{"compound": "Zn3Pt4Ca2Ge", "space_group": "P-4m2, no. 115", "method": "r2SCAN", "average Bader volume of Ca [Å3]": 13.7, "average Bader volume of Pt [Å3]": 25.1, "average Bader volume of Zn [Å3]": 13.6, "average Bader volume of Ge [Å3]": 16.5}
{"compound": "Ga13Ru2", "space_group": "P-1, no. 2", "system": "Mössbauer hyperfine parameters of 99Ru", "method": "r2SCAN", "Ru isomer shift relative to Ru metal [mm/s]": -0.51, "Ru quadrupole interaction eQV_zz [mm/s]": -0.17, "V_zz at the Ru nucleus [×10²¹ V/m²]": -2.17, "EFG asymmetry parameter η at the Ru site": 0.38}
{"compound": "La3Ga4Ge", "space_group": "I4/mcm", "method": "r2SCAN", "reflectivity (450 nm) [%]": 52, "reflectivity (550 nm) [%]": 48, "reflectivity (633 nm) [%]": 49, "reflectivity (650 nm) [%]": 48}
{"compound": "Heusler InPd2Er", "method": "r2SCAN", "unscreened Drude plasma frequency ħω_p [eV]": 6.10, "lowest volume plasmon energy E_p [eV]": 12.26, "quasi-static Q_LSPR (−ε_1/ε_2) at 633 nm": 1.6, "percentage of solar radiation absorbed by an opaque slab [%]": 32, "visible light transmission (VLT) through a 10 nm film [%]": 59, "average interband dielectric loss factor ε″ over the 800–2500 nm band": 30}